Computed values

[PET-MAD-S 1.6 (machine-learned potential)] Sn₃Zn₃Se₅Te (space group C2/m, monoclinic): volume per atom = 24.0 A^3/atom
[DFT-HSE06] Pb2SeTe (space group Fd-3m): volume per atom = 31.8 A^3/atom
[rSCAN] LaMoN3 (space group Ama2): volume per atom = 16.2 A^3/atom
[WC] SnAgBaNaS₄ (space group I-4, tetragonal): volume per atom = 25.0 A^3/atom